Computed values

compound	system	method	remark	result
reaction MoO(acac)2(OH)* → MoO2(acac)2* + H* on Mo(110)	acac: acetylacetonate	rev-vdW-DF2	this method missed its lab check; the program warned about an electronic state	reaction barrier measured from the adsorbed reactant 1.25 eV
reaction Ru(acac)3* → Ru(CH3C(O)CHC(CH2)O)(acac)2* + H* on Ru(0001) precovered with 3.8 NH per nm²	1.59 nm² cell, acac: acetylacetonate	RPBE//rev-vdW-DF2	the reactant is unbound in this method, so this means little	reaction barrier measured from the adsorbed reactant 0.17 eV
bond scission of adsorbed HCO that gives CO* and H* on rhodium (111)	-	rev-vdW-DF2	this method missed its lab check	reaction barrier measured from the adsorbed reactant 0.34 eV
CCHCC(a) → CHC(a) + C2(a) on the iridium (211) surface	-	optB88-vdW//rev-vdW-DF2	the same calculation in rev-vdW-DF2 missed its lab check	reaction barrier measured from the adsorbed reactant 1.05 eV
Al(C$_2$H$_5$)Br$_2$* → AlBr$_2$* + C$_2$H$_5$* on Al/Sc-terminated Al$_3$Sc(111)	-	RPBE//rev-vdW-DF2	-	reaction barrier measured from the adsorbed reactant 1.03 eV; transition-state energy relative to the gas-phase reactant 0.12 eV